Calculated properties

Ta₃VCo₂ in Fmm2, [001] axis strained uniaxially by +1.5% by MACE-MPA-0 (machine-learned potential) -> strain energy per atom 2.040 meV atom⁻¹, uniaxial normal stress (compression negative) 2.883 GPa
CBrN in Pmmn, +0.8% biaxial strain in the (010) plane by r²SCAN+D3(BJ) -> strain energy per atom 0.304 meV atom⁻¹, avg. in-plane stress (+ = tension) 0.267 GPa
Cu₂Al₃ in P3̄m1, (101̄0)-plane biaxial strain: -0.8% by PET-OMat-S (machine-learned potential) -> strain energy per atom 0.915 meV atom⁻¹, avg. in-plane stress (+ = tension) -1.190 GPa
CsUO₃Br in P2₁/m, uniaxially strained by +3% along [010], zero transverse strain by r²SCAN -> strain energy per atom 5.693 meV atom⁻¹, uniaxial normal stress (compression negative) 2.389 GPa
BaSr2Ti3O9 in P-3m1, +0.8% uniaxial strain along [11-20] by r²SCAN -> strain energy per atom 0.652 meV atom⁻¹, uniaxial normal stress (compression negative) 2.381 GPa
Cs₃SO₄H in P4̄3m, [111] axis strained uniaxially by -1% by PET-OMat-S (machine-learned potential) -> strain energy per atom 0.208 meV atom⁻¹, uniaxial normal stress (compression negative) -0.285 GPa
SnGa₄S₇ in Pc, ε_biax = +2% in the (001) plane, all other strains zero by MACE-MPA-0 (machine-learned potential) -> strain energy per atom 4.512 meV atom⁻¹, avg. in-plane stress (+ = tension) 1.384 GPa
W₆Ni₇ in R3̄m, (0001)-plane biaxial strain: +1.5% by PET-OMat-S (machine-learned potential) -> strain energy per atom 8.213 meV atom⁻¹, avg. in-plane stress (+ = tension) 6.567 GPa